Simulation summary

We ran DFT-PBE on tetragonal perovskite O3PbV (spin-polarized, FM) and found that its magnetization M is 0.20 μB per atom. We ran rev-vdW-DF2 on MnO4Se in Cmcm, orthorhombic and found that its magnetization M is 0.83 μB per atom.